{"compound": "bare Ru(0001)", "system": "reaction HfCp(NMe2)3 → C11H22HfN3* + H* (by C-H scission; HfCp(NMe2)3 = (cyclopentadienyl)tris(dimethylamido)hafnium) at a full inhibitor layer of benzenethiol (bound by PhSH → C6H5* + S* + ½ H2; 1.9 per nm²), 1.57 nm² cell", "method": "rev-vdW-DF2//r²SCAN+rVV10", "remark": "not checked against measurements; a product has no bond to the surface, and might desorb; the inhibitors move aside, over an unknown barrier", "energy change of reaction from isolated reactants to adsorbed products [eV]": 0.47}